Task: estimate the PET-OMAD-S (machine-learned potential) result for HfZr3NbN5 (I4mm).
Answer: C44 105.7 GPa, isotropic Poisson ratio (VRH) 0.268, vL (polycrystal) 7.065 km s⁻¹, shear sound speed (polycrystalline) 3.975 km s⁻¹ and Debye temperature (elastic) 584.3 K

Q: What does rev-vdW-DF2 give for a sheet of Y2GeCl2?
A: The ionisation energy is 4.7 eV.

Q: What does r2SCAN give for a neutral indium-site vacancy (site 5 of 7) in triclinic In7N6As (P1) (28 atoms per supercell)?
A: The D(E) averaged from about 0.4 eV below to about 0.4 eV above EF is 0.245 states/eV per atom.

Q: What does HSE06 give for a (100)-oriented surface of orthorhombic Ge2Si (Cmc2_1) (d_slab = 11.8 Å, hydrogen termination)?
A: The film thickness t between the outermost non-hydrogen atom centers is 9.842 angstrom and the d_min (non-H atoms only) is 2.384 angstrom.

Task: estimate the DD-RSH-CAM result for Re2SeTe3 (P-1).
Answer: computed largest energy gap near the Fermi level 0.783 eV and computed E_LUMO − E_HOMO 0.783 eV

Task: estimate the HSE06 result for a (11-20)-oriented surface of hexagonal TiAgIn (P6_3/mmc) (9.3 Å thick film).
Answer: computed energy gap 0.0 eV

Q: What does r2SCAN give for a substitutional sulfur impurity at the chlorine site (next to 1 Mg and 2 Mn) in a sheet of Mg2MnCl6 (sublattice concentration 1/18)?
A: The M_tot per cell is 14 Bohr magnetons and the largest local spin magnetic moment μ_spin is 4.555 Bohr magnetons.

Task: estimate the PBEsol result for a neutral sulfur-site vacancy (site 3 of 5) in a sheet of Sn2PtS5Se (27-atom supercell, elemental reference states).
Answer: ΔEf 2.0 eV

Task: estimate the rev-vdW-DF2 result for WMo2SSe5 (Cm).
Answer: harmonic mean of the directional hole effective masses 0.910 m_e

Q: What does SCAN+rVV10 give for a neutral Ge vacancy (next to 2 Ge and 2 Si) in GeSi2 (Fmmm) (60-atom cell, Si-rich) (remark: doubtful: it includes the strain energy of another functional's geometry)?
A: The ΔEf is 3.5 eV.

Q: What does PBEsol give for a (110)-oriented surface of orthorhombic In6AsSb5 (Amm2) (8.4 Å thick film)?
A: The WF is 4.2 eV.

Task: estimate the r2SCAN result for a neutral silver-site vacancy in tetragonal CaAg2SnS4 (I-42m) (32-atom supercell, elemental reference states).
Answer: ΔEf 1.4 eV

Q: What does r2SCAN give for a (100)-oriented surface of monoclinic Sr3Au2In7 (C2/m) (10.0 Å thick film)?
A: The surface energy γ is 0.6 J/m2.

Task: estimate the PBEsol result for orthorhombic Ti7VMo4Co4 (Amm2) (dopant pair: middle).
Answer: D(E) averaged from about 0.4 eV below to about 0.4 eV above EF 0.828 states/eV per atom and pair interaction energy E_int (negative values indicate attraction) 0.017 eV

Task: estimate the r2SCAN result for orthorhombic Au6Cu5 (Immm).
Answer: cell length a 4.007 angstrom, lattice parameter b 7.010 angstrom and c 12.00 angstrom

Q: What does PET-OMat-S+D3(BJ) (machine-learned potential) give for an isolated sheet of orthorhombic In3GaSe3S (Pmc2_1) (2 monolayers)?
A: The cleavage energy is 0.3 J/m2.